Computed values

orthorhombic Mg3Pd4Au (Cmmm) was studied in r2SCAN, with independent particles, where its imaginary refractive index k of the film at 193 nm equals 1.33, its refractive index n of the film at 193 nm equals 1.19 and its thickness for OD 3 at 193 nm equals 84 nm.
Within HSE06 hybrid DFT, triclinic KAlSi3O8 (P-1) is found to have a lattice thermal conductivity κ_a at room temperature (Boltzmann transport, HSE06 hybrid functional) of 2.69 W/m·K, a lattice thermal conductivity κ_b at room temperature from HSE06 BTE calculations of 2.58 W/m·K, a HSE06 lattice thermal conductivity κ_lat in the c direction at room temperature from the phonon Boltzmann equation of 2.21 W/m·K, a phonon mean free path at 50% cumulative lattice thermal conductivity at room temperature (BTE, HSE06) of 4.0 nm, a mean phonon thermal conductivity κ_ph at room temperature for isotopically pure material (Boltzmann transport, HSE06) of 2.37 W/m·K and a four-phonon scattering rate normalized to the total rate for heat-carrying phonons at room temperature (BTE at the HSE06 level) of 25.8 %. When it is measured, the thermal conductivity is 2.49 W/(m K) (microcline, polycrystal, 298 K, mineral aggregate, average over orientations) and the thermal conductivity is 2.49 W/(m K) (microcline, polycrystal, 298 K).
Within Boltzmann equation in r2SCAN, tetragonal ordered ZnTe0.5Se0.5 (P-4m2) is found to have an off-diagonal fraction κ_OD/κ_L at room temperature (BTE, r2SCAN) of 0.43 %, a max-to-min anisotropy ratio of the phonon thermal conductivity at room temperature from r²SCAN BTE calculations of 1.09, a lattice thermal conductivity along the least conductive direction at room temperature (BTE, r2SCAN) of 11.79 W/m·K, an average phonon broadening relative to mode frequency at room temperature from the BTE with the r2SCAN functional of 1.05 % and a κ_l,avg at room temperature (r²SCAN) of 12.5 W/m·K.
orthorhombic BaCu2S2 (Pnma) was studied in HSE06 hybrid DFT, where its calculated electronic band gap equals 2.1 eV. Measurements on BaCu2S2 (Pnma) find a band gap of 2.3 eV (α).